Calculated properties

GaInO4Zn (P2/m, monoclinic), Mg atom occupying a Zn lattice site next to a W atom occupying an In lattice site, Ga and Zn ordered in rows, charge +2, spin 1/2, on the In site with 6 O at a mean 2.19 Å, about C1 symmetry, nucleus: O with 1 W at 2.01 Å, 1 Zn at 2.06 Å and 2 In at 2.22 to 2.24 Å, 2.01 Å from the atom with the most spin, the lower in isotropic coupling's size of 2 such by r²SCAN on HSE06 geometries (remark: sensitive to the k-mesh) => ¹⁷O nuclear quadrupole coupling e²Qq/h -0.84 MHz, Voronoi spin population of the atom 0.041 electrons
InAlP2 (P-4m2) containing 1.4×10²¹ Cd atoms/cm³ in place of 12.5% of the In atoms, ordered alloy, neutral dopants in a periodic supercell, undoped r2SCAN lattice parameters, without SOC by TASK on r²SCAN geometries (remark: not checked against measurements) => doping-induced shift of the lowest sublevel of the split valence band edge -0.500 eV, spectral weight carried by the lowest component of the split valence band maximum 8 %, energy of the second-lowest VBM-derived level in the doped crystal relative to the undoped VBM 0.165 eV, second-lowest-sublevel spectral weight of the split valence band edge Ev 91 %
an N dangling bond (backed by two Si) with S in place of the N near the interface of nitrided SiO2 on Si(110), 0.2 Å into the Si from interface 2 by r2SCAN (remark: one site in one model; shallow levels aren't counted) => equilibrium charge state for any Fermi level position in the Si gap 0.00 e
(110) CuCl, reaction Cu* + Cl* + Hacac(g) → Cu(acac)* + HCl(g) at a top Cu atom (originally bonded to 3 Cl), cell area 1.60 nm² by r²SCAN+rVV10 (remark: not checked against measurements; the whole slab distorted, so it may not be the real surface) => ligand-uptake reaction energy 0.63 eV
non-crystalline In2O3, O atom (of a hydroxyl; neighbours In at 2.22 Å (which has 6 O), In at 2.25 Å (6 O), In at 2.27 Å (6 O); H at 0.985 Å; 0.98 Å from the defect) at interstitial H (charge +1; as a hydroxyl; nearest metals In at 2.4 Å, In at 2.7 Å, In at 2.8 Å, In at 2.9 Å and In at 3.7 Å), 1 eV broadening applied, energy calibrant: measured ZnO peak by LAK with a full core hole on r²SCAN geometries (remark: not checked against measurements; a learned potential made the glass) => O K-edge XANES peak height (absolute cross section, peak 1 of 2) 1.12 Mb, oxygen K-edge photoabsorption cross section at peak 2 of 2 0.83 Mb
anatase O2Ti (I4_1/amd, tetragonal), Ti monovacancy, N↑ − N↓ equivalent to 2 μB at q = 0 and 1 μB at q = -1, higher-lying local minimum at q = 0 by DD-r²SCAN (remark: one charge is never the lowest (negative U); one vibration describes it poorly; such barriers missed their lab check, and real ones can be far lower) => classical barrier for electron capture at charge state 0 (configuration-coordinate diagram) 0.12 eV
alpha-quartz O2Si, B atom occupying a Si lattice site next to a Zr atom occupying a Si lattice site, charge 0, spin 1/2, about C1 symmetry, nucleus: Si with 4 O at 1.60 to 1.61 Å, 4.3 Å from the atom with the most spin by DD-PBE0 on HSE06 geometries (remark: the isotropic part lacks core polarization) => isotropic hyperfine interaction with the ²⁹Si nucleus -1.02 MHz, A_dip(²⁹Si) (A∥ = A_iso + 2A_dip) -0.20 MHz
interstitial Mo solute atom in hydrogenated amorphous silicon carbonitride SiCN:H (21% H), Fermi energy at midgap by HSE06 on r²SCAN geometries (remark: not checked against measurements; the glass is a bond-switching model; no lower charge was tried; the guest binds to a flaw of the glass in some cells) => most stable charge state 0.00 e
amorphous ternary oxide containing indium and zinc in a mole ratio of 1 to 5, In atom (bonded to 5 O at 2.09 to 2.22 Å), quenched sample no. 3, free of defects by r²SCAN with semicore states (remark: such values missed their lab check, which had only other elements; a learned potential made the glass) => ¹¹⁵In quadrupolar coupling constant C_Q 165 MHz
4H-SiC(0001), with one H on each top Si atom, reaction Si-H* + ZnEt2 → Si-ZnEt* + C2H6 (ligand exchange on a hydrogen-ended surface), 0.98 nm² cell by transition-state theory on rev-vdW-DF2//r²SCAN+rVV10 (remark: not checked against measurements; on the hexagonally stacked one of this polytype's two terraces) => log10 of the barrier-crossing rate in s⁻¹ per vacant site from the gas phase at 100 °C and 1 Torr -16.4, log10 of the barrier-crossing rate in s⁻¹ per vacant site from the gas phase at 200 °C and 1 Torr -12.7, log10 of the barrier-crossing rate in s⁻¹ per vacant site from the gas phase at 300 °C and 1 Torr -10.2, log10 of the barrier-crossing rate in s⁻¹ per vacant site from the gas phase at 400 °C and 1 Torr -8.4, lg(k/s⁻¹) for passage over the barrier from the adsorbed state at 100 °C -9.4, lg(k/s⁻¹) for passage over the barrier from the adsorbed state at 200 °C -4.7
bare Ta(110), ordered monolayer of the phosphonic acid C10H6F17O3P (R-PO(OH)2 → RPO3* + H2, R = 1H,1H,2H,2H-perfluorodecyl), 3.72 molecules per nm², 2 per cell by r²SCAN+rVV10 on rev-vdW-DF2 geometries (remark: not checked against measurements) => energy change per molecule on reaction of the gas with the uncoated surface (negative if energy is released) -5.21 eV, work function Φ of the uncoated substrate 5.01 eV
a-InGaZnO (In:Ga:Zn = 2:3:1), H atom (of a hydroxyl; nearest O at 0.974 and 2.01 Å; its O has Ga at 1.91 Å (which has 5 O), In at 2.37 Å (6 O)) at interstitial H (charge +1; as a hydroxyl; nearest metals Ga at 2.3 Å, Ga at 2.6 Å, In at 2.6 Å, In at 3.0 Å and Ga at 3.0 Å) by r2SCAN (remark: such values missed their lab check, which had only other elements; a learned potential made the glass) => ²H quadrupole coupling C_Q (eQV_zz/h) 0.267 MHz, η (EFG) 0.09
Si(110) with one H on each top Si atom, etch step OH(g) → OH (on the site's own Si and its neighbour Si), with the surface's Si-Si parted (the first reaction of OH• near the Si-Si back bond of (*Si)(*SiH)2Si(OH)), cell area 1.25 nm² by r²SCAN+rVV10 => r(Si–O) for the newly formed bond, product 1.86 Å
fluorinated wurtzite ZnO(10-10) slab with 11.9 F per nm² of surface, etch step HBr(g) → Br (on 2 Zn) + H (on 1 O), with the surface's O-Zn formed, and F-Zn and O-Zn parted (HBr splitting its H-Br bond, starting over Zn and O), in-plane cell area of 1.34 nm² by rev-vdW-DF2//r²SCAN+rVV10 (remark: not checked against measurements; other bonds change too; the surface is metastable, as it has a lower form) => E_product,min − E_reactants for the same dissociation, product bonding not necessarily as written -1.34 eV
polar orthorhombic Pca21 phase of HfO2 in which strontium replaces 6.25% of the cations, filling consecutive cation planes normal to c one at a time, and 3.12% of the oxygen atoms are removed for charge balance, unstrained Hf30Sr2O62 supercell by r²SCAN+rVV10 => mean polar off-site displacement of the anion sublattice from fluorite 0.296 Å
monoclinic HfO2, Sc atom occupying a Hf lattice site next to a Si atom occupying a Hf lattice site, in the q = -1 charge state by r2SCAN (remark: such values missed their lab check) => O 1s EB(defective) − EB(pristine) in the initial-state picture for an atom 4.3 Å from the defect centre -0.81 eV
β-Si3N4(0001) (6.0 NH2/nm², 6.0 NH/nm²), C atom (in C5HF6O2, which has no bond to the surface; bonded to 3 F and C; one of 2 alike) of reacted hexafluoroacetylacetone (enol) (split into C5HF6O2 (with no bond to the surface) and H (on N)), surface coverage 0.67 nm⁻² by PBEsol ΔSCF on r²SCAN+rVV10 geometries (remark: not checked against measurements; other products may be lower) => core-level C 1s binding-energy shift relative to C bonded to 3 F and C in gaseous Hhfac, a mean over 2 such atoms -2.95 eV
amorphous ternary oxide containing indium and gallium in a mole ratio of 1 to 2, O atom (bonded to 3 Ga; 3.91 Å from the defect) at an O vacancy with one H 2.3 Å away (charge -1; as H on metal; the missing O was bonded to 1 In and 3 Ga; the metals nearest to the vacant site are Ga at 1.6 Å, Ga at 1.7 Å, Ga at 2.3 Å, In at 2.7 Å and Ga at 3.3 Å) by LAK on r²SCAN geometries (remark: such values missed their lab check; a learned potential made the glass; metals trap two of the electrons, and in HSE06 such forms are almost never as stable as charge +1) => ¹⁷O C_Q 5.22 MHz
the reaction CH2CH* → C2H2* + H* on Al/Cu-terminated θ-CuAl2(101) by rev-vdW-DF2 (remark: this method missed its lab check) => forward activation barrier from the adsorbed reactant 1.17 eV
SeZn, In atom occupying a Zn lattice site, charge +1, atom: Zn with 4 Se at 2.44 to 2.49 Å, 4.1 Å from the defect by HSE06 ΔSCF on r²SCAN geometries (remark: such values missed their lab check, which had only other elements) => ΔBE(Zn 2p) vs. defect-free bulk 0.38 eV
a-InGaZnO (In:Ga:Zn = 2:1:2), O atom (of a hydroxyl; neighbours Zn at 1.96 Å (which has 4 O), Zn at 1.96 Å (4 O), Zn at 2.19 Å (5 O); H at 0.978 Å; 0.98 Å from the defect) at interstitial H (charge +1; as a hydroxyl; nearest metals Zn at 2.4 Å, Zn at 2.5 Å, Zn at 2.5 Å, In at 2.6 Å and In at 3.0 Å) by LAK ΔSCF on r²SCAN geometries (remark: a learned potential made the glass; includes a lasting rearrangement of the glass; without the cell's charged background, about 0.2 eV higher per unit of positive charge) => XPS chemical shift ΔEb of the O 1s level relative to its mean in the defect-free film 1.53 eV
θ-Al2O3, Si atom occupying an Al lattice site next to an O monovacancy, charge +1, at a 3-fold site of O, C1 symmetry, atom: the defect's Si, with 3 O as neighbours by r2SCAN => highest local vibrational mode (LVM) frequency with only this atom allowed to move 567 1/cm, ν̃_E (intermediate-stiffness axis, all other atoms fixed) 534 1/cm, ν̃_E (softest axis, all other atoms fixed) 457 1/cm
NTi (Fm-3m, cubic), close-packed step with a square microfacet (A-step) on the Ti termination of the (111) surface, single-layer unreconstructed step on the (223) vicinal, terrace width 12.0 Å, second most stable termination in PBEsol at mid-range chemical potentials, lowest-CN site Ti (CN = 3), ΔN_N = +0.33 per period relative to the stoichiometric crystal and terraces by RPBE on rescaled PBEsol geometries (remark: the same calculation in r2SCAN+rVV10 missed its lab check; the unreconstructed terrace may be unstable against steps) => step formation energy per period at chemical potentials midway between the elemental limits -428 meV, step line energy at the midpoint of the chemical potential range bounded by the pure elements -141.5 meV/Å, titanium-rich step-edge formation energy per repeat (μ_Ti at its pure-element value) 83 meV, nitrogen-rich step-edge formation energy per repeat (μ_N at its pure-element value) -940 meV
ZrO2(-111) (monoclinic, clean surface), C atom (in CH3O; bonded to 3 H and O) of reacted SiMe3(OMe) (split into C3H9Si (on O) and CH3O (on Zr)), surface coverage 0.75 nm⁻² by r²SCAN on r²SCAN+rVV10 geometries (remark: other products may be lower) => ground-state QTAIM charge of C 0.50 e, Bader charge on core-ionised C, counting the hole's positive charge -0.55 e, change in adsorbate Bader electron population from the ground state to the core-hole state (overestimates electron transfer) 0.18
the reaction SiF4* → SiF3* + F* on Ru/Si-terminated CsCl-type RuSi(110) precovered with 12.3 F per nm², 0.97 nm² cell by RPBE//rev-vdW-DF2 (remark: the layer has a lower arrangement that the search missed; the surface itself rearranges; counts from the reactant's rearranged layer; may include a further rebuilding of the surface) => energy of the activated complex relative to the reactant in the gas phase 3.00 eV
antipolar orthorhombic (Pbca) Hf0.75Zr0.25O2 with Sc on 12.5% of the cation sites and compensating vacancies on 3.12% of the O sites, stress-free, one quasi-random Hf21Zr7Sc4O62 cell by r²SCAN+rVV10 => CN_eff(O) 3.4, mean interatomic distance from O to its bonded neighbors 2.130 Å
CH2OH on CH2CHCHCH2/Ru(0001) at a precoverage of 2.0 CH2CHCHCH2/nm², A = 1.02 nm² by r²SCAN+rVV10//rev-vdW-DF2 (remark: the same calculation in rev-vdW-DF2 missed its lab check on clean surfaces) => formation energy (gas-phase references: CH4, H2O, H2) 0.96 eV, weakening of adsorption relative to the clean surface (positive if weaker) 0.22 eV
nitrogen substituting for oxygen near the interface of amorphous Al2O3 on amorphous InGaZnO4, 0.6 Å from interface 2 on the amorphous InGaZnO4 side by r2SCAN (remark: one site in one model; a metastable level in HSE06; the glass itself may hold the carrier; includes a wider rearrangement of the stack; an unsure charge correction; the same calculation in HSE06 missed its lab check) => E(+3/+2) − EV, with EV of amorphous InGaZnO4 0.83 eV
Be-Si co-doped wurtzite AlN with 25% Be and 25% Si on the cation sites, zero stress, single Al24Be12Si12N48 SQS, homogeneous polarization switching via the nonpolar h-BN-like phase by PBEsol (remark: the same calculation in r2SCAN+rVV10 missed its lab check; real films switch at far lower fields) => Ec (intrinsic, max. path slope, forward) 36.0 MV/cm, backward-switching intrinsic Ec, from the steepest gradient of the energy–polarization path 35.7 MV/cm
Pca2₁ HfO2 with 12.5% Gd on cation sites, compensated by vacancies on 3.12% of O sites, (111) film, 0% biaxial strain, Hf28Gd4O62 SQS cell, homogeneous polarization switching via the tetragonal phase by r²SCAN+rVV10 (remark: the tetragonal structure is distorted) => mean anion–cation relative displacement 0.410 Å, path-averaged effective charge of an anion -1.99 e
solid Fe(C11H16N)2 (C11H16N has SMILES c1cc[c-](CN2CCCCC2)c1), P21/c phase, molecular solid, 2 formula units in each primitive cell by PBE0-D4//rev-vdW-DF2 (remark: the same calculation in rev-vdW-DF2 missed its lab check on differences between like compounds; melting and decomposition are ignored; this method overstates metal-organics' vapor pressures, on average over tenfold; a very soft mode may overstate the entropy and pressure) => log₁₀[p_vap(25 °C)/Pa] -4.0, log₁₀[p_vap(175 °C)/Pa] 3.3, log₁₀[p_vap(225 °C)/Pa] 4.7, log₁₀[p_vap(275 °C)/Pa] 5.9, sublimation temperature at 1 Torr vapor pressure 415 K
amorphous ternary oxide containing indium and gallium in a mole ratio of 1 to 5, Ga atom (bonded to 4 O; 2.33 Å from the defect) at interstitial H (charge +1; as a hydroxyl; nearest metals Ga at 2.3 Å, Ga at 2.5 Å, Ga at 2.6 Å, Ga at 2.7 Å and Ga at 2.9 Å) by LAK on r²SCAN geometries (remark: such values missed their lab check; a learned potential made the glass) => ⁷¹Ga quadrupole coupling C_Q (eQV_zz/h) 20.6 MHz